## TS2 for Si–O cleavage in SiF$_3$-OSi(OH)$_2$F (SiO$_2$ cluster model) by F⁻ in water, 3 further explicit waters, etchant at 1 mol/L, associative path; at this point: Si-O forms
B3LYP-D4/C-PCM results
Si–O(leaving group) distance: 1.670 Å
imaginary frequency (absolute value): 87 cm-1
interatomic distance r(Si-O) for the developing bond: 2.905 Å
forming bond–leaving group bond angle: 76 degrees

## Σ11 [1$\bar{1}$0] asymmetric tilt boundary with (995)/($\bar{3}$ $\bar{3}$ 13) boundary planes in FCC Rh
DFT (r2SCAN) results
remark: a lower structure may exist; may depend on the cell's size
maximum interstitial hole radius (hole center to nearest nucleus): 2.08 Å

## isolated slab with 6 metal-atom layers built from bulk P21/c Hf$_{0.5}$Zr$_{0.5}$O$_2$ in the (100) orientation, alternating Hf and Zr planes, 1 O per surface per 27 Å² cell replaced by 2 F each
r2SCAN+rVV10 results
remark: the same calculation in HSE06 missed its lab check; the k-mesh can miss a band edge
ionisation energy from the bulk band edge (face with the higher vacuum level): 9.09 eV
IP (bulk VBM, lower-vacuum-level side): 8.98 eV

## Mo in Im$\bar{3}$m, (321) facet
r2SCAN+rVV10//rev-vdW-DF2 results
remark: not checked against measurements
work function: 4.31 eV
expt.: work function = 4.14 eV ((321) face, relative to emitter average, field emission)

## α-cristobalite SiO2(101) with 4.9 single silanols per nm², F atom (in CF2O; bonded to C; one of 2 alike) of reacted COF2 (turned into CHF2O2 (with OH from the slab, on Si)), coverage 0.61 per nm²
HSE06 ΔSCF on r2SCAN+rVV10 geometries results
remark: not checked against measurements; other products may be lower
ΔE$_B$(F 1s) relative to C-bonded F in COF$_2$ gas: -2.56 eV

## tetragonal (P42/nmc) Hf0.5Zr0.5O2, clamped to the polar phase's (001) plane at 0% biaxial strain, in its own lowest orientation, one quasi-random Hf16Zr16O64 cell
DFT-PBEsol results
remark: the same calculation in r2SCAN+rVV10 missed its lab check
total energy difference with respect to the Pca2_1 ferroelectric film: 56.3 meV per formula unit

## 2H-phase WSe$_2$ (P63/mmc) with 2% Nb-for-W substitution (dopant concentration 3.2×10²⁰ cm⁻³), bulk layered host at its undoped r2SCAN+rVV10 lattice constants, regularly spaced neutral dopants, without spin-orbit effects
LAK on r2SCAN+rVV10 geometries results
remark: the same calculation in HSE06 missed its lab check
m$_{opt}$ (pristine host, rigid-band model, equal hole density): 0.827 mₑ
unscreened intraband plasma energy ħω_p of the dopant-free host with the Fermi level rigidly shifted to the same hole density: 0.733 eV

## reaction HOCO(g) + e⁻ → CO$_2$⁻(g) + H(g), parent molecule: hydroxyformyl radical
B2GP-PLYP-D3(BJ)//ωB97X-D3(BJ) results
remark: not checked against measurements
thermodynamic energy threshold E$_{thr}$ at 0 K: 0.42 eV

## bare Ru(0001) slab, C atom (in C3H7Cl2Si; bonded to 2 H, C and Si) of reacted Si(nPr)Cl3 (split into C3H7Cl2Si (on Ru) and Cl (on Ru)), areal coverage of 0.99 per square nanometer
r2SCAN ΔSCF on r2SCAN+rVV10 geometries results
remark: not checked against measurements; other products may be lower
core-level C 1s binding-energy shift (relative to C bonded to 2 H, C and Si in gaseous Si(nPr)Cl3, after adding the adsorbate-free surface's work function): -1.60 eV
initial-state part of the C 1s shift (relative to C bonded to 2 H, C and Si in gaseous Si(nPr)Cl3, after adding the adsorbate-free surface's work function): 0.32 eV
final-state (screening) part of the C 1s shift (relative to C bonded to 2 H, C and Si in gaseous Si(nPr)Cl3, after adding the adsorbate-free surface's work function): -1.92 eV

## La-substituted wurtzite AlN (16.7% cation-site substitution), (0001) thin film under -3% biaxial strain, one quasirandom Al$_{40}$La$_8$N$_{48}$ supercell
r2SCAN+rVV10 results
remark: not checked against measurements
cell length a: 3.148 Å
c-axis lattice parameter: 5.297 Å

## WO$_3$ in P2$_1$/c, Mg-on-W substitution ($\mathrm{Mg_{W}}$)
hybrid DFT (HSE06) results
remark: this charge state isn't settled
nearest-neighbor Mg-O distance (charge state +1): 1.87 Å
off-center displacement of Mg (charge state +1): 0.64 Å
nearest-neighbor Mg-O distance (charge state -1): 1.90 Å
off-center displacement of Mg (charge state -1): 0.47 Å
nearest-neighbor Mg-O distance (charge state -4): 1.98 Å
off-center displacement of Mg (charge state -4): 0.08 Å

## Si$_{0.5}$Ge$_{0.5}$(100) 2×1 with a single F bonded to each dimer atom, etch step (*Ge)2(*GeF)SiF + F(g) → (*Ge)2SiF2 + *GeF• (F• breaking the Si-Ge dimer bond, from the Si side), reactant-state bonds at one Si centre: r(Si–F) = 1.59 Å, r(Si–Ge) = 2.38/2.39/2.46 Å, cell area = 1.22 nm²
r2SCAN+rVV10 results
remark: not checked against measurements; one random arrangement of the alloy
ΔE from the separated reactants to the product: -4.49 eV